B(NMe2)3 adsorbed on bare Cu(111), coverage 1.14 per nm², intact / vdW-DF2 (remark: the same calculation in r2SCAN+rVV10 missed its lab check) / adsorption energy (negative if bound): -0.66 eV
amorphous Si$_3$N$_4$ functionalized with NH$_2$ (4.3/nm²) and NH (4.3/nm²), etch step (*N)2SiF2 + HCl(g) → (*N)SiClF2 + *NH (HCl breaking the Si-N back bond; once the site has reacted with 1 HF; the site also has a dative bond to *NH), at the Si that starts bonded to F at 1.64, F at 1.68, N at 1.86, N at 1.96 and N at 1.97 Å, whose 1.86 Å bond breaks, 1.16 nm² cell / r2SCAN+rVV10 (remark: one patch of a glass that a learned potential made; one site of one small amorphous model; the surface is metastable, as it has a lower form) / highest occupied level of the slab (before the step, relative to vacuum): -5.22 eV / lowest unoccupied level of the slab (before the step, relative to vacuum): -1.50 eV
a free-standing (011) film of 8 cation layers cut from non-polar orthorhombic (Pbcn) ZrO2, indexed on a 5.0 × 5.6 × 5.2 Å cell, with 2 H2O taken up on each face per 38 Å² cell / one-shot HSE06 on r2SCAN+rVV10 orbitals and geometries (remark: not checked against measurements; the Pbcn crystal isn't quite a minimum; it may have no barrier to the lower form; only metastable) / energy relative to the bulk monoclinic (P21/c) phase and free H2O at 0 K: 217.6 meV per cation
bare Ru(0001) surface, reaction CoCp(CO)2 → C7H4CoO2* + H* (by C-H scission; CoCp(CO)2 = dicarbonyl(cyclopentadienyl)cobalt) at a full inhibitor layer of acetylacetone (enol) (bound by Hacac → C5H7O2* + ½ H2; 2.5 per nm²), 1.57 nm² supercell / rev-vdW-DF2//r2SCAN+rVV10 (remark: not checked against measurements; the inhibitors move aside, over an unknown barrier) / transition-state energy (relative to the separated reactants): 0.42 eV / activation barrier (from the adsorbed state): 1.04 eV / shift of the transition-state energy by the inhibitor (inhibited less uninhibited surface, each at its best site): 3.14 eV / reaction energy (from the separated reactants to the adsorbed products): 0.08 eV